DFT results

According to HSE06+D3, IrPSe in R3 has a net moment of 0.0 μB per atom.

According to r2SCAN, Rb2MnCl5 in P4/mmm has a largest atomic moment of 3.60 μB, a magnetisation of 0.00 T and a lead of parallel spins over the best other order of -77 meV per magnetic atom.